When gas-phase fragmentation of the Ca(O2CH)2⁻ anion to Ca(O2CH)⁻ and neutral O2CH is calculated with ωB97M-V//ωB97X-D3(BJ) (remark: not checked against measurements), the dissociation energy at 0 K is 5.19 eV.

We ran ωB97M-V//ωB97X-D3(BJ) on gas-phase fragmentation of the IrI(CO)3⁻ anion to IrI(CO)2⁻ and neutral CO (remark: not checked against measurements) and found that its dissociation energy at 0 K is 1.08 eV.

We ran ωB97M-V//ωB97X-D3(BJ) on the gas-phase reaction AsOBr⁻ → AsO + Br⁻ (remark: not checked against measurements) and found that its dissociation energy at 0 K is 1.36 eV.

When the gas-phase dissociation ZnMeF⁻ → ZnMe + F⁻ is calculated with ωB97M-V//ωB97X-D3(BJ) (remark: not checked against measurements; the ion is at best metastable; a dipole-bound anion wouldn't show in this basis), the dissociation energy at 0 K is 2.13 eV.

When the gas-phase dissociation SnH2(thf)⁺ (in loosely held pieces) → SnH(thf) + H⁺ (thf: tetrahydrofuran) is calculated with ωB97M-V//ωB97X-D3(BJ) (remark: not checked against measurements), the dissociation energy at 0 K is 9.54 eV.

We ran ωB97M-V//ωB97X-D3(BJ) on the gas-phase dissociation CuCp(OH2)⁺ (rearranged) → CuCp + H2O⁺ (remark: not checked against measurements) and found that its dissociation energy at 0 K is 6.48 eV.

When the gas-phase reaction NHCl⁻ → NH + Cl⁻ is calculated with ωB97M-V//ωB97X-D3(BJ) (remark: not checked against measurements), the dissociation energy at 0 K is 0.33 eV.

We ran ωB97M-V//ωB97X-D3(BJ) on gas-phase fragmentation of the MoCl5(SH)⁻ anion to MoCl5⁻ and neutral SH (remark: not checked against measurements; far from the other functionals) and found that its dissociation energy at 0 K is 0.88 eV.